First-principles data

| Compound | Case | Functional | ΔV per Rh-for-Cr substitution [Å^3] |
|---|---|---|---|
| delta-chromium | rhodium dissolved at low concentration | r²SCAN | 2.6 |